DFT results

formula	space group	functional	RPA-calculated E_form [eV/atom]	E_coh (RPA) [eV/atom]	observed
breithauptite (NiSb)	P63/mmc	the RPA on formation and cohesion (on PBE's orbitals)	-0.29	3.63	formation enthalpy = -68 kJ/mol